With rev-vdW-DF2, we obtain for the decomposition of surface-bound IrHF5 to surface-bound IrF5 and hydrogen adatom on Ir(111) (remark: this method puts whole depositions too far uphill) a ΔE_rxn (species adsorbed separately) of -0.61 eV. Calculations on polar orthorhombic (Pca21) ZrO2 with Ti on 6.25% of the cation sites ((001) film at +3% biaxial strain, one quasi-random Zr30Ti2O64 cell, uniform polarization reversal with oxygen crossing the cation planes, through Pbcm) with DFT (PBEsol) (remark: not checked against measurements) yield a polarisation switching barrier of 153.8 meV per formula unit, a relative energy of the reversed state (initial state = 0, dopants not redistributed) of 0.2 meV per formula unit and a P_s along c (ΔP/2) of 78.0 μC/cm². With B3LYP-D4/C-PCM, we obtain for the intermediate in the aqueous cleavage of the Si-N bond of SiF3-NHSiH3 (a cluster model of silicon nitride) by F⁻ (no further explicit waters, etchant at 1 mol/L, associative path; at this point: adduct) a length of the Si–N bond to the leaving group of 1.718 Å. Calculations on Ti(NH3)Cl2* dissociation to Ti(NH3)Cl* + Cl* on the TiN(100) surface exposing both N and Ti with RPBE//rev-vdW-DF2 (remark: this method puts whole depositions too far uphill) yield a ΔE_rxn (species adsorbed separately) of 1.06 eV. Calculations on an extra N atom in amorphous Ti37Al27C36 (in one cell, at the highest saddle of the easiest endless path, with nearby atoms Al 1.81, Al 1.85, Al 1.93, Ti 2.41 Å away) with r2SCAN meta-GGA (remark: a learned potential made the glass) yield an imaginary vibrational frequency of N in the fixed host (lowest of three modes) of 207 cm⁻¹, a frequency of the second-lowest of the three nitrogen vibrational modes with the host held fixed of 452 1/cm and a highest of the three normal-mode frequencies of nitrogen in a rigid host of 790 1/cm. Calculations on an adlayer of CN on Al/Sc-terminated Al3Sc(111) (1.16 nm² cell) with RPBE//rev-vdW-DF2 (remark: not checked against measurements; the surface itself rearranges; at best metastable in rev-vdW-DF2; may be far too high, as forms that rebuild the surface were set aside) yield an E_f/adsorbate (mean) at 10.3 per nm², gas references CH4, NH3 and H2 of 2.98 eV. With r2SCAN meta-GGA, we obtain for an O atom (bonded to 2 Ga and 1 Zn; 3.58 Å from the defect) at an O vacancy (charge +2; the missing O was bonded to 3 In and 1 Zn; nearest metals In at 1.8 Å, Zn at 2.2 Å, In at 2.4 Å, In at 2.6 Å and Zn at 3.3 Å) in amorphous InGaZnO4 generated with a cooling rate of 270 K/ps (remark: such values missed their lab check; a learned potential made the glass; includes a lasting rearrangement of the glass) a ¹⁷O C_Q of 5.03 MHz and a quadrupolar asymmetry of 0.79. Calculations on an O atom (bonded to 1 In, 1 Ga and 2 Zn at 1.89 to 2.15 Å) in amorphous 1:1:2 indium-gallium-zinc oxide (defect-free, melt-quenched sample 5) with LAK on r2SCAN geometries (remark: such values missed their lab check; a learned potential made the glass) yield a ¹⁷O C_Q of -2.95 MHz. Calculations on the gas-phase insertion Si(CH3)3(N(CH3)2) + SiH2 → CH3N(CH3)Si(CH3)2SiH2CH3 with ωB97X-D3(BJ) yield a R_Si–C (reacting bond in reactant 1) of 1.87 Å, a BO_Mayer(Si–C) of the reacting bond in reactant 1 of 1.13 and a Hirshfeld atomic charge on silicon in reactant 1 of 0.41 e. Calculations on molybdenum incorporated on the magnesium sublattice in tetragonal MgF2 with DD-RSH-CAM (remark: a further charge may be stable) yield a minimum stable charge q_min of -2 e. With RPBE//rev-vdW-DF2, we obtain for ZnF2 adsorbed on the Rh(111) surface (remark: the same calculation in rev-vdW-DF2 missed its lab check; some starts fell apart, so it may be short-lived) an energy of adsorption (negative = exothermic) of -0.68 eV and an E_form (ref. Zn(s), HF(g), H2(g)) of -0.52 eV. With r2SCAN-D4//PBE0-D3(BJ), we obtain for the gas-phase reaction CH3CHCHN(CH3)CH3 → CH3CHCHNCH3 + CH3 an enthalpy change for the reaction at 298 K of 236.6 kJ/mol.